Crystal & Symmetry & System & Theory & Remark & Principal ²⁹Si hyperfine value (smallest in size) [MHz] & Principal ²⁹Si hyperfine value (middle in size) [MHz] & Principal ²⁹Si hyperfine value (largest in size) [MHz] \\
\hline
diamond cubic Si & Fd-3m & interstitial H next to interstitial O, charge 0, spin 1/2, about Cs symmetry, nucleus: Si with 4 Si at 2.34 to 2.36 Å, 5.67 Å from the atom with the most spin & HSE06 & this charge is never the stable one; probably depends on the cell's size; the isotropic part lacks core polarization & -22.9 & -23.0 & -24.3 \\